Formula & Space group & Functional & Remark & H₂O dissociation final-state energy E_FS (adjacent fragments, ML potential energies and geometries) [eV] \\
\hline
B2 CoZr(110) surface & Pm3̄m & PET-MAD, on structures that it relaxed and DFT didn't & on (110), next to Co and Zr & -2.85 \\
InRu₄Zr₃(112̄0) surface & R3̄m & PET-MAD, on structures that it relaxed and DFT didn't & on (11−20), next to Ru and Zr & -2.05 \\
B₂GdIr₂(111) surface & Fddd & PET-MAD, on structures that it relaxed and DFT didn't & on (111), O next to Gd, H to Ir & -2.27 \\